Compound	Space group	System	Functional	Remark	Formation enthalpy [eV]
Ba$_{2}$MgPd$_{4}$Sb$_{3}$	No. 115	B$_{i}^{×}$, vs. pure elements, 30 atoms/cell	r2SCAN+SOC	doubtful: it includes the strain energy of another functional's geometry	2.35
H2MnSeO5	C2/c	neutral Mn vacancy, 36-atom cell, from the pure elements	PBEsol	not the ground state	2.37
MgPt$_{6}$Sn	No. 123	V$_{Pt}^{×}$ (next to 2 Mg, 8 Pt and 2 Sn), vs. pure elements, 32 atoms/cell	mBEEF	doubtful: it includes the strain energy of another functional's geometry	1.58
Sr3Zn3Al	P-1	neutral Sr vacancy (15-fold site), 28-atom cell, from the pure elements	PBEsol	-	2.10
Ge$_{4}$Si$_{7}$C	No. 146	V$_{Si}^{×}$ (site 2 of 5), vs. pure elements, 24 atoms/cell	HSE06	doubtful: it includes the strain energy of another functional's geometry	2.62
GaAl$_{3}$As$_{4}$	No. 121	V$_{As}^{×}$, vs. pure elements, 32 atoms/cell	r²SCAN	-	4.32
BaPd$_{2}$Al	No. 166	V$_{Pd}^{×}$, vs. pure elements, 52 atoms/cell	PET-OMat-S (machine-learned potential)	-	1.46
Zr$_{4}$SnSe$_{5}$Te$_{5}$	No. 156	V$_{Se}^{×}$ (site 2 of 5), vs. pure elements, 45 atoms/cell	LDA	doubtful: it includes the strain energy of another functional's geometry	3.02
Cd$_{5}$ZnS$_{3}$Se$_{3}$	No. 6	V$_{Cd}^{×}$ (site 1 of 5), vs. pure elements, 24 atoms/cell	PBEsol	-	3.53
ScZr$_{6}$N$_{8}$	No. 225	V$_{N}^{×}$ (5-fold site), vs. pure elements, 30 atoms/cell	MS-PBEl	doubtful: it includes the strain energy of another functional's geometry	3.08
Mg2FeCo3	R-3m	neutral Fe vacancy, 24-atom cell, from the pure elements	HSE06	doubtful: it includes the strain energy of another functional's geometry	1.54
La$_{2}$RuZn$_{3}$	No. 166	La$_{Ru}^{×}$, vs. pure elements, 24 atoms/cell	BEEF-vdW	doubtful: it includes the strain energy of another functional's geometry	1.56
RhCu	I41/amd	neutral Cu-on-Rh antisite, 32-atom cell, Cu-rich	rVV10	doubtful: it includes the strain energy of another functional's geometry	0.01
YFeIn$_{5}$	No. 123	Y$_{In}^{×}$ (12-fold site), vs. pure elements, 28 atoms/cell	r²SCAN	-	0.08
MgPbSSe	No. 10	Mg$_{Pb}^{×}$ (next to 2 S and 4 Se), vs. pure elements, 32 atoms/cell	r²SCAN	-	-1.59
Y$_{3}$MoC$_{3}$	No. 63	V$_{Y}^{×}$ (site 2 of 2), vs. pure elements, 28 atoms/cell	r2SCAN+rVV10	-	5.34